Computed values

Compound; Symmetry; Method; Remark; Result
SrCaZnAs2; Cmc2_1, #36; r²SCAN; signs depend on the cell's orientation; "nonlinear optical coefficient d33 15.5 pm/V; nonlinear optical coefficient d32 6.05 pm/V; nonlinear optical coefficient d31 0.07 pm/V"
BaCu2SnSeS3; P1; r²SCAN; signs depend on the cell's orientation; "nonlinear optical coefficient d23 65.5 pm/V; nonlinear optical coefficient d22 -51.9 pm/V; nonlinear optical coefficient d11 47.0 pm/V; nonlinear optical coefficient d12 -34.7 pm/V; nonlinear optical coefficient d31 33.6 pm/V; nonlinear optical coefficient d14 9.14 pm/V"
HfOS (hafnium oxysulfide); P2_13, #198; r²SCAN; signs depend on the cell's orientation; nonlinear optical coefficient d14 16.5 pm/V
Ba3Sc2Ge4O14; C2, #5; r²SCAN; signs depend on the cell's orientation; "nonlinear optical coefficient d22 1.60 pm/V; nonlinear optical coefficient d14 1.19 pm/V; nonlinear optical coefficient d16 -0.81 pm/V; nonlinear optical coefficient d23 -0.34 pm/V"
CsCN7 (cesium azidotetrazolate); P2_12_12_1, #19; r²SCAN; signs depend on the cell's orientation; nonlinear optical coefficient d14 -0.76 pm/V
LiC5H3O4N2·H2O; P1, #1; r²SCAN; signs depend on the cell's orientation; "nonlinear optical coefficient d22 -1.08 pm/V; nonlinear optical coefficient d13 -0.86 pm/V; nonlinear optical coefficient d31 0.71 pm/V; nonlinear optical coefficient d23 -0.69 pm/V; nonlinear optical coefficient d11 -0.54 pm/V; nonlinear optical coefficient d33 0.52 pm/V"
PrZr3F15; R3m; r²SCAN; signs depend on the cell's orientation; "nonlinear optical coefficient d33 -0.38 pm/V; nonlinear optical coefficient d22 -0.22 pm/V; nonlinear optical coefficient d31 0.14 pm/V"
SrNbO2N (strontium niobium oxynitride); Ima2, #46; r²SCAN; signs depend on the cell's orientation; "nonlinear optical coefficient d33 -16.3 pm/V; nonlinear optical coefficient d32 -10.4 pm/V; nonlinear optical coefficient d31 6.71 pm/V"
PbZrO3 (lead zirconium oxide); Cm, #8; r²SCAN; signs depend on the cell's orientation; "nonlinear optical coefficient d13 -2.66 pm/V; nonlinear optical coefficient d32 2.51 pm/V; nonlinear optical coefficient d12 -2.36 pm/V; nonlinear optical coefficient d33 1.16 pm/V; nonlinear optical coefficient d11 -1.15 pm/V; nonlinear optical coefficient d31 0.91 pm/V"
C8H6CdClN3O3S; P2_1, #4; r²SCAN; signs depend on the cell's orientation; "nonlinear optical coefficient d22 0.56 pm/V; nonlinear optical coefficient d23 0.21 pm/V; nonlinear optical coefficient d14 0.13 pm/V; nonlinear optical coefficient d16 0.08 pm/V"
Li2CuSb; F-43m, #216; r²SCAN; signs depend on the cell's orientation; nonlinear optical coefficient d14 139 pm/V
LaV3O9; C2221; r²SCAN; signs depend on the cell's orientation; nonlinear optical coefficient d14 -2.25 pm/V